At the r2SCAN level, a (0001) thin film of Zn2Co3Ge2 (roughly 13 angstroms thick, using the ordered phase's crystallographic axes, outermost zinc atoms replaced by silver) shows a density of states N(E) averaged over approximately EF ± 0.2 eV of 0.707 states/eV per atom.
At the r2SCAN level, rhombohedral InCu2Ag2 (space group R-3m, No. 166) shows a density of states N(E) averaged over approximately EF ± 0.2 eV of 0.273 states/eV per atom.
According to r2SCAN, the (11-20) facet of rhombohedral Cu2NiSr (space group R-3m, No. 166) (d_slab = 6.2 Å) has a density of states N(E) averaged over approximately EF ± 0.2 eV of 0.630 states/eV per atom.
According to AM05, CoPtCu2 (space group I4/mmm) has a density of states N(E) averaged over approximately EF ± 0.2 eV of 1.508 states/eV per atom, a mean Fermi velocity ⟨vF⟩ of 2.192 10⁵ m/s, a spin polarization near the Fermi level of -75.15 % and a max. atomic spin moment ms of 1.742 μB.
At the PBEsol level, the (100) facet of orthorhombic Ga2PtMgSr (space group Imm2, No. 44) (d_slab = 8.7 Å) shows a density of states N(E) averaged over approximately EF ± 0.2 eV of 0.680 states/eV per atom.
According to r2SCAN, tetragonal Ga2Au2Y (space group P4/nmm, No. 129) has a density of states N(E) averaged over approximately EF ± 0.2 eV of 0.433 states/eV per atom.
According to rev-vdW-DF2, the (100) surface of WPd3 (space group Pmmn) (6.8 Å film) has a density of states N(E) averaged over approximately EF ± 0.2 eV of 0.910 states/eV per atom.
According to r2SCAN, the (010) facet of orthorhombic Al4Ni2Ru3Nb (space group Amm2, No. 38) (d_slab = 8.4 Å) has a density of states N(E) averaged over approximately EF ± 0.2 eV of 0.500 states/eV per atom.
According to WC, the (100) facet of tetragonal Al2Rh2Ca (space group P4/mbm, No. 127) (d_slab = 7.4 Å) has a density of states N(E) averaged over approximately EF ± 0.2 eV of 0.457 states/eV per atom.
At the PBEsol level, the (100) surface of CrB-type ScSi (space group Cmcm) (5.9 Å film) shows a density of states N(E) averaged over approximately EF ± 0.2 eV of 1.166 states/eV per atom.
According to r2SCAN, the (110) surface of Ta2Ru3 (space group I4/mmm) (6.7 Å film) has a density of states N(E) averaged over approximately EF ± 0.2 eV of 1.111 states/eV per atom.
According to rev-vdW-DF2, rhombohedral CuCo (space group R-3m, No. 166) has a density of states N(E) averaged over approximately EF ± 0.2 eV of 0.669 states/eV per atom, a mean Fermi velocity ⟨vF⟩ of 4.124 10⁵ m/s, a spin polarization near the Fermi level of -51.47 % and a max. atomic spin moment ms of 1.551 μB.
According to LDA, trigonal NbTa2HfN4 (space group P3m1, No. 156) has a density of states N(E) averaged over approximately EF ± 0.2 eV of 0.188 states/eV per atom.
At the r2SCAN level, CaCuBi (space group P63mc) (remark: doubtful: it relaxed to a cell whose proportions differ from the given one's by over 8%) shows a density of states N(E) averaged over approximately EF ± 0.2 eV of 0.075 states/eV per atom, a Voigt–Reuss–Hill shear modulus of 30.34 GPa, an E_Hill of 73.58 GPa, a C11 of 125.1 GPa, a C12 of 47.02 GPa and a C13 of 18.59 GPa.
According to r2SCAN, the (100) facet of CrB-type vanadium monoboride (d_slab = 4.5 Å) has a density of states N(E) averaged over approximately EF ± 0.2 eV of 0.761 states/eV per atom.
According to r2SCAN, a (100) thin film of BiMgCa (≈9-Å-thick layer, indices in the ordered crystal's lattice basis) has a density of states N(E) averaged over approximately EF ± 0.2 eV of 0.314 states/eV per atom.
According to PBEsol, orthorhombic Mo2VNbB4 (space group Amm2, No. 38) has a density of states N(E) averaged over approximately EF ± 0.2 eV of 0.438 states/eV per atom, a Voigt–Reuss–Hill shear modulus of 213.2 GPa, an E_Hill of 518.6 GPa, a Hill-averaged Poisson ratio of 0.216, a speed of sound (longitudinal, polycrystalline) of 8.700 km/s and a polycrystalline transverse sound velocity of 5.236 km/s.
At the r2SCAN level, the (11-20) facet of trigonal TaWVC3 (space group P3m1, No. 156) (d_slab = 9.2 Å) shows a density of states N(E) averaged over approximately EF ± 0.2 eV of 0.385 states/eV per atom.
At the r2SCAN+SOC level, the (100) facet of monoclinic Sn2Au2Sr (space group P2_1/m, No. 11) (d_slab = 9.5 Å) (remark: doubtful) shows a density of states N(E) averaged over approximately EF ± 0.2 eV of 0.496 states/eV per atom.
According to r2SCAN+rVV10, the (110) facet of tetragonal Ga2CoIr (space group P4/mmm, No. 123) (d_slab = 6.3 Å) has a density of states N(E) averaged over approximately EF ± 0.2 eV of 0.351 states/eV per atom, a spin polarization near the Fermi level of 10.58 % and a max. atomic spin moment ms of 1.690 μB.
According to LDA, tetragonal La2SbO2 (space group I4/mmm, No. 139) has a density of states N(E) averaged over approximately EF ± 0.2 eV of 0.172 states/eV per atom.
At the r2SCAN+SOC level, the (100) surface of TaNiSi (space group Pnma) (12.3 Å film) shows a density of states N(E) averaged over approximately EF ± 0.2 eV of 0.765 states/eV per atom.
At the r2SCAN level, the (0001) facet of rhombohedral rhodium metal (space group R-3m, No. 166) (d_slab = 13.1 Å) shows a density of states N(E) averaged over approximately EF ± 0.2 eV of 1.654 states/eV per atom.
At the LDA level, orthorhombic Mo2WSi6 (space group Fmmm, No. 69) shows a density of states N(E) averaged over approximately EF ± 0.2 eV of 0.080 states/eV per atom.